First-principles data

Crystal  Symmetry  System  Functional  Remark  Result  experiment
PdSrP  I4$_{1}$md, tetragonal  -1.5% uniaxial deformation along [100], cell otherwise fixed  SG4  -  DOS within ~0.2 eV of E$_{F}$ 0.415 states/eV per atom; E$_{strained}$ − E$_{unstrained}$ 2.002 meV per atom; axial stress under uniaxial loading (tensile positive) -1.958 GPa  -
GaRhLa$_{2}$  P4/mmm, tetragonal  -  HSE06 hybrid DFT  -  DOS within ~0.2 eV of E$_{F}$ 0.610 states/eV per atom; average Fermi velocity 5.029 10⁵ m/s  -
Hg4S3Se  I4/mmm  on the lattice of Cd4S3Se  mBEEF  -  DOS within ~0.2 eV of E$_{F}$ 0.449 states/eV per atom  -
α′-FeCo  -  -  HLE17  -  DOS within ~0.2 eV of E$_{F}$ 0.704 states/eV per atom; average Fermi velocity 4.211 10⁵ m/s; spin polarisation of the electronic states near the Fermi level -68.53 %; maximum atom-resolved spin moment 2.954 μ_B  ordered moment = 2.8 μB (for Fe, ordered alloy, approximate, neutron diffraction and magnetization)
L21 AlCo$_{2}$Mn  -  +2.4% (111) biaxial strain  AM05  -  DOS within ~0.2 eV of E$_{F}$ 0.601 states/eV per atom; average Fermi velocity 1.544 10⁵ m/s; spin polarisation of the electronic states near the Fermi level 71.31 %; maximum atom-resolved spin moment 2.662 μ_B; E$_{strained}$ − E$_{unstrained}$ 17.86 meV per atom; average in-plane normal stress (+ tensile, − compressive) 10.57 GPa  -
GaFe$_{2}$Ti$_{3}$  P4/mmm, tetragonal  -  HSE06 hybrid DFT  -  DOS within ~0.2 eV of E$_{F}$ 0.299 states/eV per atom; Hill shear modulus 100.2 GPa; Hill Young's modulus E$_{H}$ 252.4 GPa; elastic stiffness coefficient c$_{11}$ 325.8 GPa; elastic stiffness coefficient c$_{12}$ 80.08 GPa; elastic stiffness coefficient c$_{13}$ 137.5 GPa  -
AgZr6Al  P4/mmm  on the lattice of MgZr6Al  WC  -  DOS within ~0.2 eV of E$_{F}$ 0.970 states/eV per atom  -
PtLaSi$_{2}$  R-3m, rhombohedral  -  DFT-LDA  -  DOS within ~0.2 eV of E$_{F}$ 0.385 states/eV per atom; average Fermi velocity 5.487 10⁵ m/s  -
In$_{2}$GaAsBi$_{2}$  Cm, monoclinic  -  TASK  -  DOS within ~0.2 eV of E$_{F}$ 0.336 states/eV per atom  -
Ga$_{2}$PdPtTi$_{2}$  P-6m2, hexagonal  under 12 GPa pressure  r2SCAN-L  -  DOS within ~0.2 eV of E$_{F}$ 0.581 states/eV per atom  -
In$_{3}$Ti  I4/mmm, tetragonal  -  r2SCAN meta-GGA  -  DOS within ~0.2 eV of E$_{F}$ 0.484 states/eV per atom; average Fermi velocity 4.727 10⁵ m/s  -
SnCu$_{2}$Ag  I-4m2, tetragonal  -  r2SCAN+SOC  -  DOS within ~0.2 eV of E$_{F}$ 0.254 states/eV per atom; average Fermi velocity 10.16 10⁵ m/s  -
MoW$_{2}$Ta$_{2}$  I4mm, tetragonal  under uniaxial strain of +2% in the [100] direction  r2SCAN meta-GGA  -  DOS within ~0.2 eV of E$_{F}$ 0.497 states/eV per atom; E$_{strained}$ − E$_{unstrained}$ 6.654 meV per atom; axial stress under uniaxial loading (tensile positive) 6.371 GPa  -
NiPtCu$_{2}$  Pmmm, orthorhombic  with the lattice vectors of Ru$_{2}$PtNi  DFT (PBEsol)  doubtful: the average over energy may be far from the value at the Fermi level itself, and can even change the other way  DOS within ~0.2 eV of E$_{F}$ 1.394 states/eV per atom  -
SrCaIr2Fe2Ge4  C222  -  HSE06 hybrid DFT  -  DOS within ~0.2 eV of E$_{F}$ 0.293 states/eV per atom; spin polarisation of the electronic states near the Fermi level 19.95 %; maximum atom-resolved spin moment 3.261 μ_B  -
BiSc$_{2}$O$_{2}$  I4/mmm, tetragonal  -  r2SCAN meta-GGA  -  DOS within ~0.2 eV of E$_{F}$ 0.110 states/eV per atom; Hill shear modulus 36.07 GPa; Hill Young's modulus E$_{H}$ 94.87 GPa; elastic stiffness coefficient c$_{11}$ 170.8 GPa; elastic stiffness coefficient c$_{12}$ 90.26 GPa; elastic stiffness coefficient c$_{13}$ 33.25 GPa  -
Nb$_{5}$Ta$_{4}$  P-3m1, trigonal  with the lattice vectors of Ta$_{4}$W$_{5}$  TM  -  DOS within ~0.2 eV of E$_{F}$ 1.254 states/eV per atom  -
V4GaGe  P4/mmm  +2% biaxial strain in the (001) plane  mBEEF  -  DOS within ~0.2 eV of E$_{F}$ 0.822 states/eV per atom; E$_{strained}$ − E$_{unstrained}$ 11.30 meV per atom; average in-plane normal stress (+ tensile, − compressive) 6.574 GPa  -
RuRh  P-6m2  -  LAK  -  DOS within ~0.2 eV of E$_{F}$ 1.178 states/eV per atom; average Fermi velocity 4.407 10⁵ m/s  -
PdV$_{2}$  Fmmm, orthorhombic  -  DFT (PBEsol)  -  DOS within ~0.2 eV of E$_{F}$ 1.026 states/eV per atom; average Fermi velocity 3.137 10⁵ m/s; Hill shear modulus 59.85 GPa; Hill Young's modulus E$_{H}$ 164.2 GPa; free-carrier plasma energy averaged over all directions 4.991 eV; (ρλ)_avg over directions 7.660 10⁻¹⁶ Ω m²  -
Mn$_{2}$CaAs$_{2}$  P-3m1, trigonal  +3% equibiaxial strain in (0001), other strain components zero  TM  not the ground state  DOS within ~0.2 eV of E$_{F}$ 0.770 states/eV per atom; spin polarisation of the electronic states near the Fermi level -25.03 %; maximum atom-resolved spin moment 2.892 μ_B  -
Sb$_{4}$AlN$_{5}$  I-4m2, tetragonal  -  r2SCAN+D3(BJ)-ATM+SOC  -  DOS within ~0.2 eV of E$_{F}$ 0.346 states/eV per atom  -
Sn$_{2}$CuNiCo  P3m1, trigonal  -  AM05  -  DOS within ~0.2 eV of E$_{F}$ 0.567 states/eV per atom  -
CuPt$_{6}$Sb  Fm-3m, cubic  -  HSE06 hybrid DFT  doubtful: the average over energy may be far from the value at the Fermi level itself, and can even change the other way  DOS within ~0.2 eV of E$_{F}$ 0.471 states/eV per atom  -
CuTaGe  P6$_{3}$/mmc, hexagonal  -  WC  -  DOS within ~0.2 eV of E$_{F}$ 0.692 states/eV per atom  -
SnGe  P6$_{3}$mc, hexagonal  under uniaxial strain of +0.5% in the [0001] direction  mBEEF  -  DOS within ~0.2 eV of E$_{F}$ 0.023 states/eV per atom  -
BaZnAl3  I4mm  -  DFT-LDA  -  DOS within ~0.2 eV of E$_{F}$ 0.335 states/eV per atom  -
Co$_{2}$CaGe$_{2}$  I4/mmm, tetragonal  -  rev-vdW-DF2  -  DOS within ~0.2 eV of E$_{F}$ 0.448 states/eV per atom  -
AuPt2Sn  P4/mmm  -  r2SCAN meta-GGA  -  DOS within ~0.2 eV of E$_{F}$ 0.440 states/eV per atom; average Fermi velocity 5.925 10⁵ m/s  -
Mg2ScSn  P4/mmm  -  r2SCAN meta-GGA  -  DOS within ~0.2 eV of E$_{F}$ 0.351 states/eV per atom; average Fermi velocity 6.808 10⁵ m/s  -
TaMo7  Im-3m  -  DFT-LDA  -  DOS within ~0.2 eV of E$_{F}$ 0.602 states/eV per atom  -
GaIr$_{2}$Ti  I4/mmm, tetragonal  -  DFT (PBEsol)  -  DOS within ~0.2 eV of E$_{F}$ 0.254 states/eV per atom; average Fermi velocity 7.375 10⁵ m/s; Hill shear modulus 113.1 GPa; Hill Young's modulus E$_{H}$ 295.7 GPa; elastic stiffness coefficient c$_{11}$ 366.2 GPa; elastic stiffness coefficient c$_{12}$ 204.6 GPa  -